DFT results

PBEsol predicts that neutral antisite aluminum on the nickel sublattice in NbCoNiAl in F4̄3m (32 atoms per supercell) has a D(E) averaged from about 0.4 eV below to about 0.4 eV above E_F of 0.889 states/eV per atom, a spin polarization near E_F of -10.35 % and a maximum spin magnetic moment on a single atom of 0.366 μ_B.

PBEsol predicts that ZnCdSi₂As₄ in C2 has a volume per atom of 22.6 Å3/atom.

r²SCAN+D3(BJ) gives a cadmium dopant on a tantalum site in double perovskite strontium aluminum tantalate (1 out of 4) a net spin magnetisation per cell of 3 μ_B and a maximum spin magnetic moment on a single atom of 0.297 μ_B.

PBEsol gives a tin dopant on a tellurium site in TlSe-type InGaTe₂ (1 out of 16) a ΔE_sub of 1.10 eV.

PBEsol gives the (112̄0) surface plane of Na₂CdSTe in P3m1 (6.8 Å thick) an electron affinity χ of 3.12 eV.

r²SCAN+rVV10 gives the (110) surface plane of InGaBi₂ in I4̄2d (4.6 Å thick) an electron affinity χ of 3.72 eV.

LDA gives the (112̄0) surface plane of CaPb₂Te₃ in P3̄m1 (11.3 Å thick) an electron affinity χ of 4.06 eV.

HSE06 gives an antimony dopant on a cadmium site (next to 3 S and 1 Se) in Mg₃Cd₃S₂Se₄ in P3m1 (1 out of 12) (remark: doubtful: it includes the strain energy of another functional's geometry) a ΔE_sub of 2.90 eV.

r²SCAN predicts that a boron dopant on a sulfur site (site 2 of 2) in Y₄CSeS₂ in P2/m (1 out of 8) has a D(E) averaged from about 0.4 eV below to about 0.4 eV above E_F of 0.248 states/eV per atom.

PET-OMAD-S (machine-learned potential) gives a neutral strontium monovacancy (site 4 of 4) in Sr₇In₃O₂ in P2/m (24-atom supercell, elemental reference states) an E_f of 1.18 eV.

r²SCAN predicts that CdSn5Te6 in C2/m has a cell length a of 7.737 Å, a cell parameter along the b axis of 13.41 Å, a cell length c of 7.745 Å, a crystallographic density D_x of 6.448 g/cm³, an avg. NN distance r_NN of 3.123 Å and a β (conventional cell) of 109.4 degrees.

WC gives HfTa₂Nb₂ in R3̄m a formation enthalpy of 0.03 eV atom⁻¹.

PBEsol+DMFT gives the (100) surface plane of Mg₄NiO₅ in C2/m (4.3 Å thick) a highest long-lived on-site d-electron moment in the paramagnetic (PM) phase of 1.757 μ_B and a largest instantaneous d-shell magnetic moment of 1.824 μ_B.

PBEsol predicts that AuInBi in P6₃mc has a volume per atom of 26.0 Å3/atom.

PBEsol gives a lithium dopant on a nickel site in Pt₃NiCuAl₃ in R3 (1 out of 4) a D(E) averaged from about 0.4 eV below to about 0.4 eV above E_F of 0.415 states/eV per atom.

GAM predicts that the (010) surface plane of zirconium monogermanide (ZrGe) in Cmcm (10.1 Å thick) (remark: doubtful: it includes the strain energy of another functional's geometry) has an E_surf of 1.75 J/m².

SevenNet-l3i5 (machine-learned potential) predicts that Mg₅Zr₄ in I4/mmm has a Hill shear modulus of 24.56 GPa, a Hill-averaged Young's modulus of 64.34 GPa, an elastic stiffness c11 of 87.44 GPa, an elastic stiffness c12 of 30.64 GPa, an elastic stiffness c13 of 50.57 GPa and an elastic stiffness c33 of 69.54 GPa.

HISS gives a freestanding sheet of ScSeCl in Pmmn (3L) a calculated smallest direct gap of 2.876 eV and a hole conductivity effective mass (directional harmonic mean) of 0.361 m₀.

HISS gives a germanium dopant on a silicon site in SiWO₅ in C2/c (1 out of 4) a calculated largest E_g near the Fermi energy of 4.697 eV and a calculated ε(lowest unoccupied) − ε(highest occupied) of 4.697 eV.

PBEsol gives a (101̄0) thin film of LaRuZn (roughly 12 angstroms thick, using the ordered phase's crystallographic axes, outermost lanthanum atoms replaced by yttrium) an avg. NN distance r_NN of 2.660 Å, a height difference Δz between the highest and lowest atoms of 10.60 Å and a separation between a replacement atom and the closest atom in the rest of the thin film of 2.668 Å.

SevenNet-l3i5 (machine-learned potential) predicts that a neutral gallium monovacancy (site 1 of 2) in Ga₄Al₃Sb₇ in R3 (28-atom supercell, elemental reference states) has an E_f of 1.16 eV.

optB86b-vdW predicts that the (0001) surface plane of TaNi₃ in P6₃/mmc (8.5 Å thick) (remark: doubtful: it includes the strain energy of another functional's geometry) has an E_surf of 2.53 J/m².

MACE-MPA-0 (machine-learned potential) predicts that a neutral Cd vacancy (site 1 of 2) in MgCd3Te4 in I-42m (40-atom cell, from the pure elements) has an E_f of 1.20 eV.

TM predicts that Hf4IrPd in P4/mcc has a D(E) averaged from about 0.4 eV below to about 0.4 eV above E_F of 1.110 states/eV per atom.

PBEsol predicts that a neutral In interstitial in Ag9In2Bi in P4/mmm (24-atom cell) has a D(E) averaged from about 0.4 eV below to about 0.4 eV above E_F of 0.268 states/eV per atom.

optB88-vdW gives the (112̄0) surface plane of Sr₃Ca₅ in R3̄m (6.0 Å thick) a work function Φ of 2.57 eV.

HSE06 predicts that a neutral selenium monovacancy in Ba₂CdSe₂F₂ in P4̄m2 (28-atom supercell, elemental reference states) (remark: doubtful: it includes the strain energy of another functional's geometry) has an E_f of 3.28 eV.

mBEEF predicts that P substituting for Se (site 4 of 4) in a sheet of Zr3TaSe8 (4.17% P) has a work function Φ of 5.32 eV.

PBEsol predicts that a chlorine dopant on a sulfur site (site 4 of 4) in W₃MoS₄Se₂Te₂ in P3m1 (1 out of 16) has a calculated ε(lowest unoccupied) − ε(highest occupied) of 0.000 eV.

PBEsol predicts that Cs₃Rb₂AuBi₂ in R3̄m has a calculated smallest direct gap of 0.859 eV.

rev-vdW-DF2 gives a tin dopant on a gallium site (site 1 of 3) in Sc₄Ga₃Ge in Pmm2 (1 out of 12) (remark: doubtful: it includes the strain energy of another functional's geometry) a ΔE_sub of 0.17 eV.

MACE-MPA-0 (machine-learned potential) predicts that Bi₃GaS₃Se₃ in Pm (remark: doubtful: it includes the strain energy of another functional's geometry) has a formation enthalpy of -0.39 eV atom⁻¹.